a-Al2O3 with an OH site density of 7.2 sites/nm², reaction O-H* + SiHCl3 → O-SiCl3* + H2, in-plane cell area 1.11 nm², pressure of the gas 10 Pa; transition-state theory on rev-vdW-DF2//r²SCAN+rVV10 (remark: this method missed its lab check on sticking probabilities; a higher saddle may lie on the way; includes a surface proton's move; one patch of a glass that a learned potential made; other bonds change too; the slab has a lower form; with estimated vibrations); base-10 logarithm of the per-site net rate in s⁻¹ at 150 °C, assuming no competing reactions 1.8; base-10 logarithm of the per-site net rate in s⁻¹ at 250 °C, assuming no competing reactions 1.3; base-10 logarithm of the per-site net rate in s⁻¹ at 350 °C, assuming no competing reactions 1.0; base-10 logarithm of the per-site net rate in s⁻¹ at 450 °C, assuming no competing reactions 0.8